breaking of the Zn-Se bond in a cluster model of ZnSe, Zn(OH)(H₂O)₂-SeH, on reaction with OH⁻ in the aqueous phase, 3 extra explicit H2O, [etchant] = 1 M, hydrolysis pathway by ωB97M-V/SMD//B3LYP-D4 (remark: this method missed its lab check; includes the metal's uptake of water; the metal may hold too few waters) -> ΔG of the reactant complex vs. separated reactants (25 °C) -28.5 kJ mol⁻¹, free-energy barrier from the separated reactants for Zn–O bond formation and Zn–Se bond cleavage at 25 °C 12.5 kJ mol⁻¹, relative Gibbs energy of the post-reaction complex (25 °C, separated reactants as zero) 4.4 kJ mol⁻¹
monoclinic HfO₂, barium–titanium complex (Ba_Hf–Ti_Hf), charge -1, spin 1/2, about C1 symmetry, nucleus: O with 1 Ti at 1.85 Å, 1 O at 2.04 Å, 1 Hf at 2.12 Å and 1 Ba at 2.51 Å, 2.04 Å from the atom with the most spin by r2SCAN on HSE06 geometries (remark: this charge is never the stable one) -> ¹⁷O quadrupole coupling constant -4.68 MHz, ∫(ρ↑ − ρ↓) dV over the atom's Voronoi cell 0.356 electrons
reaction Ru(Me-amd)2(CO)2* + O* → Ru(CH3NC(CH3)NCH2)(Me-amd)(CO)2* + OH* on Ru(10-15) precovered with 5.9 O per nm², 1.69 nm² cell, Me-amd: N,N'-dimethylacetamidinate by rev-vdW-DF2 (remark: this method missed its lab check on clean surfaces' barriers; the layer rearranges into a higher form than its reference, and a lower one may exist; the search may have missed a lower arrangement of the layer; it binds differently on the clean surface; the clean surface's cell may differ in width) -> transition-state energy relative to that on the clean surface, both referenced to the gas phase 2.41 eV
initially bare 4H-SiC(11-20), after adsorbing 18.6 Cl per nm², 1.07 nm² cell by r2SCAN+rVV10 (remark: a rebuilt layer, which a real surface needn't reach) -> mean Bader charge before the modification, lifted surface Si bonded to 3 Cl of the added atoms 2.76 e, ⟨q_Bader⟩ after modification, lifted surface Si bonded to 3 added Cl 3.00 e, average pre-modification Si–C bond distance over the unbroken backbonds of lifted surface Si coordinated to 3 added Cl 1.764 angstrom, mean interatomic distance r(Si–C) in the modified structure for intact back bonds of outward-displaced surface Si coordinated by 3 added Cl 1.879 angstrom
hafnon (HfSiO₄), fluorine–vacancy complex (F_O–V_O), charge 0, spin 1/2, about Cs symmetry, nucleus: Hf with 1 F at 2.06 Å and 7 O at 2.07 to 2.29 Å, 4.36 Å from the atom with the most spin by DD-PBE0 on HSE06 geometries (remark: this charge is never the stable one) -> ∫(ρ↑ − ρ↓) dV over the atom's Voronoi cell 0.006 electrons
bare Si(100), with buckled dimers (p(2×2)), one impact of a neutral 12 eV H atom, incident along the normal, on a line that passes 1.79 Å from Si at the top and 0.84 Å from Si 1.4 Å below the top, slab at 0 K, depths below the host's highest atom, negative above it by r2SCAN molecular dynamics (remark: one trajectory, not a mean) -> instantaneous slab kinetic energy (t = 7.4 fs) 0.11 eV, instantaneous slab kinetic energy (t = 8 fs) 0.23 eV, instantaneous slab kinetic energy (t = 17.2 fs) 0.31 eV, instantaneous slab kinetic energy (t = 26.5 fs) 0.16 eV, instantaneous slab kinetic energy (t = 34.7 fs) 0.33 eV, instantaneous slab kinetic energy (t = 44.3 fs) 0.29 eV
gas-phase reaction CoCp(CO) + Si(OH)3(Si(OH)3) → Co(Si(OH)3)2Cp(CO), second reactant: a molecular model of an oxygen vacancy, which is an Si-Si bond; surface modeled: silica by ωB97M-V//ωB97X-D3(BJ) (remark: not checked against measurements) -> ΔH_rxn at 298 K -164.4 kJ mol⁻¹, Gibbs free energy change for the reaction at 100 °C and 1 bar -77.4 kJ mol⁻¹, Gibbs free energy change for the reaction at 200 °C and 1 bar -54.0 kJ mol⁻¹, Gibbs free energy change for the reaction at 300 °C and 1 bar -30.8 kJ mol⁻¹, Gibbs free energy change for the reaction at 400 °C and 1 bar -7.6 kJ mol⁻¹
a free-standing (100) film of 6 cation layers cut from polar orthorhombic (Pca21) HfO2, polar axis c, 1×2 cell, bare, doped with 1 Zr for Hf per 51 Å² cell, dopants in the second cation layer by r2SCAN on r2SCAN+rVV10 geometries (remark: the same calculation in r2SCAN+rVV10 missed its lab check) -> segregation energy from the film's middle (negative if favorable) -0.014 eV per Zr
hydroxylated α-cristobalite SiO₂(101) with 4.9 single silanols per nm², reaction O-VO(OiPr)2* + H2O + H2O → O-VO(OH)(OiPr)* + iPrOH + H2O (co-reactant's ligand exchange; following O-H* + VO(OiPr)3 → O-VO(OiPr)2* + iPrOH; the grafted V is bonded to one O of the surface), 1.63 nm² surface cell by HSE06-D3(BJ)//r2SCAN+rVV10 (remark: not checked against measurements) -> coadsorption energy of the two molecules prior to reaction (negative when bound) -1.32 eV, energy of reaction between isolated reactants and isolated products 0.41 eV, energy of reaction from isolated reactants to isolated products, at the best site identified 0.28 eV, ΔE_rxn from the separated reactants to the adsorbed products, prior to desorption -0.70 eV, energy change on desorption of both gaseous reaction products 1.11 eV
cubic Al₃Sc in Pm3̄m, random substitution of scandium by titanium, 5.8 defects per 100 lattice sites, i.e. 23% of the Sc sublattice by LDA on PBEsol geometries -> electronic density of states at the Fermi energy, N(EF) 0.34 states/(eV atom)
adsorbate-free Mo (110) facet, surface Mo atom (bonded to 10 Mo, and to W and Cl of the adsorbate; level with the adsorbate-free surface's top heavy atom) beside reacted WCl6 (split into Cl2W (on Mo) and 4 × Cl (on Mo)), surface coverage 0.89 nm⁻² by r2SCAN ΔSCF on r2SCAN+rVV10 geometries (remark: its lab check passed, but had no case like this; other products may be lower) -> Mo 3d5/2 BE (vs. EF, one-point calibration to experiment) 227.72 eV, Mo 3d5/2 binding energy shift relative to the substrate peak -0.17 eV, Mo 3d5/2 BE shift from the substrate line (initial-state part only) -0.18 eV, final-state contribution to the Mo 3d5/2 core-level shift relative to the substrate peak 0.01 eV
Ge/Ce co-substituted Hf₀.₅Zr₀.₅O₂ (monoclinic, P21/c) with cation fractions of 6.25% and 6.25%, respectively, cell and ions relaxed to zero stress, single Hf₁₄Zr₁₄Ge₂Ce₂O₆₄ SQS cell by HSE06 on r2SCAN+rVV10 geometries (remark: not checked against measurements) -> HOMO offset relative to the polar orthorhombic Pca2_1 phase, with levels aligned at the anions -0.05 eV, anion-aligned conduction band edge, with the polar Pca21 phase's conduction band edge as zero 0.21 eV
17.7 O per nm² adsorbed on fully H-capped Ge(110) (one H on every topmost Ge), 1.36 nm² surface cell by r2SCAN+rVV10 (remark: a rebuilt layer, which a real surface needn't reach) -> no. of broken back bonds (whole cell) 12
monoclinic InGaZnO₄ in P2/m, nitrogen–vacancy complex (N_O–V_Zn), cation-ordered structure, O site coordinated by 2 Ga + 2 Zn, average distance 2.03 Å, total magnetic moment 0 μB for q = -1 and 1 μB for q = -2, metastable configuration for q = -1 by DD-r2SCAN (remark: one charge is never the lowest (negative U); a lower electronic state was found) -> (-1/-2) charge transition level above the VBM 1.09 eV, (-1/-2) charge transition level below the CBM 2.99 eV
pre-reactive complex in the gas-phase reaction of HfI₄ with CH₃CH(CH₃)OH forming Hf(CH₃CH(CH₃)O)I3 and HI, total electron spin 0 by ωB97M-V//ωB97X-D3(BJ) (remark: not checked against measurements) -> ΔH(298 K) relative to separated reactants -89.5 kJ mol⁻¹
near-interface In_Hf in an a-HfO₂/a-InGa₃Zn₂O₈ stack, interface 1, depth 5.7 Å into a-HfO₂, 7 oxygen neighbors by TASK (remark: one site in one model; a metastable level in HSE06; the glass itself may hold the carrier; involves a charge at which the stack's own anions bond to each other; the same calculation in HSE06 missed its lab check) -> ε(+1/0) − E_VBM, a-InGa₃Zn₂O₈ 0.84 eV
amorphous gallium-zinc oxide (5:1 Ga:Zn), O atom (bonded to 2 Ga and 1 Zn; 3.16 Å from the defect) at an O vacancy holding one H (charge +1; as H on metal; the missing O was bonded to 3 Ga; nearest metals Ga at 1.8 Å, Ga at 2.1 Å, Ga at 2.9 Å, Ga at 3.1 Å and Ga at 3.7 Å) by DFT-r2SCAN (remark: such values missed their lab check; a learned potential made the glass; includes a lasting rearrangement of the glass) -> ¹⁷O C_Q 5.28 MHz, quadrupolar asymmetry 0.50
atomic Cl adsorbed on Si-terminated tetragonal MoSi2(112) precovered with 14.5 F per nm², 1.24 nm² cell by RPBE//rev-vdW-DF2 (remark: the same calculation in rev-vdW-DF2 missed its lab check on clean surfaces; the surface itself rearranges; the layer rearranges into a higher form than its reference, and a lower one may exist; the layer has a lower arrangement that the search missed; may include a further rebuilding of the surface) -> chemisorption or physisorption energy (negative if bound) -2.32 eV, change in E_ads with respect to the pristine surface (positive = less strongly bound) 1.13 eV
AlCl₃(ads) on RuAl(100) (Al-term., 11.2 CO/nm² preadsorbed), surface cell area 1.07 nm² by rev-vdW-DF2 (remark: it may split as it lands) -> adsorbate Al–Cl bond length 2.08 angstrom
amorphous oxide with a metal composition of In:Ga:Zn = 4:1:1, In atom (with a share of the trapped electrons; neighbours O at 2.12, 2.19, 2.24 and 2.30 Å; nearest metal Zn at 2.99 Å; 5.56 Å from the defect) at interstitial H (charge -1; as a hydroxyl; nearest metals In at 2.4 Å, Ga at 2.5 Å, In at 2.5 Å, In at 2.6 Å and Zn at 2.7 Å) by DFT-r2SCAN (remark: not checked against measurements; a learned potential made the glass; it may ionize in a larger cell; metals trap two of the electrons, and in HSE06 such forms are almost never as stable as charge +1; includes a lasting rearrangement of the glass; without the cell's charged background, about 0.2 eV higher per unit of positive charge; with the core hole its sign may differ) -> initial-state chemical shift of the In 1s binding energy from its mean in the defect-free film 0.17 eV, defect-induced initial-state shift in the In 1s binding energy of the same atom -0.15 eV
GaN (wurtzite), Mg content 16.7% and Hf content 16.7% of cation sites, (0001) epitaxial film, -2% biaxial strain, alloy modeled by one Ga₃₂Mg₈Hf₈N₄₈ SQS, polarization reversal of 48 formula units along the lowest path found without constraints by HSE06 on r2SCAN+rVV10 geometries (remark: not checked against measurements) -> activation barrier for ferroelectric switching 78.1 meV per formula unit
amorphous In-Ga oxide (In:Ga = 3:1), In atom (with a share of the trapped electrons; neighbours O at 2.04, 2.23, 2.25, 2.37 and 2.39 Å; nearest metal In at 2.87 Å; 1.96 Å from the defect) at an O vacancy (charge 0; the missing O was bonded to 3 In and 1 Ga; nearest metals In at 1.8 Å, In at 2.0 Å, Ga at 2.1 Å, In at 2.7 Å and Ga at 3.7 Å) by DFT-r2SCAN (remark: not checked against measurements; a learned potential made the glass; it may ionize in a larger cell; with the core hole its sign may differ) -> initial-state chemical shift of the In 1s binding energy from its mean in the defect-free film 0.07 eV, defect-induced initial-state shift in the In 1s binding energy of the same atom 0.29 eV
reaction Rh(C2H4)2(acac)* → Rh(C2H4)2* + acac* on Rh(111) precovered with 10.2 Si per nm², 1.57 nm² cell, acac: acetylacetonate by harmonic transition-state theory on optB88-vdW//rev-vdW-DF2 (remark: the same calculation in rev-vdW-DF2 missed its lab check on clean surfaces' barriers; the saddle has no imaginary mode on a rigid slab; the surface itself rearranges; may be too fast, as any rise to the separated fragments isn't counted) -> log10 of the probability of reaction per surface impingement from the gas at 300 °C 0.0
substitutional Sb at the Ti site 1.1 Å below the Si/Ti-terminated Ti₅Si₃(0001) surface, Sb displaced from the lattice site after relaxation by rev-vdW-DF2 (remark: not fully relaxed; metastable, as a structure with a displaced host atom lies over 1 eV lower) -> Δz of Sb from the topmost clean-surface atoms (positive outward) 1.21 angstrom, off-center displacement of Sb 2.34 angstrom, minimum Sb–Si interatomic distance 2.68 angstrom, minimum Sb–Ti interatomic distance 3.24 angstrom, Sb Bader charge -0.19 e, greatest distance moved by a host atom 0.16 angstrom